Simulation summary

HSE06 hybrid DFT run on quartz (SiO2) (P3221), vacancy-P pair (V_Si–P_Si), defect charge 0, electron spin 1/2, point symmetry ~C1 finished: total spin-up minus spin-down population of the O atoms = 0.99 electrons, total spin-up minus spin-down population of the P atoms = 0.00 electrons, total spin-up minus spin-down population of the Si atoms = 0.01 electrons